Simulation summary

* HoRbP4O12 (P21/c): r2SCAN meta-GGA electron effective mass for density of states calculations 0.53 m₀, conduction-band effective DOS at 300 K 9.6e+18 cm⁻³, energy of the next conduction band above the lowest one 0.80 eV, hole eff. mass 34 m₀, valence band DOS mass 19 m₀, effective density of states in the valence band at 300 K 2.1e+21 cm⁻³
* WTaCa2O6 (P21/m): r²SCAN+U electron effective mass for density of states calculations 4.0 m₀, conduction-band effective DOS at 300 K 2e+20 cm⁻³, separation between the lowest conduction band and the next one of the same spin 0.00 eV, hole eff. mass 3.1 m₀, valence band DOS mass 5.3 m₀, effective density of states in the valence band at 300 K 3.1e+20 cm⁻³